Simulation summary

Calculations on Mo(cyclo[CCHCHCHCHCH]) adsorbed on Mo/Si-terminated tetragonal MoSi2(110) with rev-vdW-DF2 yield a shortest adsorbate-to-substrate Mo–Si bond distance of 2.40 Å, a shortest Mo(adsorbate)–Mo(surface) bond length of 2.62 Å, a shortest adsorbate-to-substrate C–Mo bond distance of 2.21 Å, a max. Mo-C bond length (adsorbate) of 2.40 Å and a longest intra-adsorbate C-C bond length of 1.45 Å.